Q: What does ωB97M-V/SMD//B3LYP-D4 give for the second TS in the aqueous Mo-O bond-breaking reaction between H₃PO₄ and the MoO₂(OH)-OMoO₂OH cluster model of MoO₃ (3 further explicit waters, etchant at 1 mol/L, a path on which the metal first binds the new group; at this point: Mo-O breaks)?
A: The Wiberg bond index of the Mo–O bond to the leaving group is 0.05, the IAO net charge q(Mo) of the central atom is 1.96 e and the IAO partial charge of the leaving oxygen atom is -0.75 e.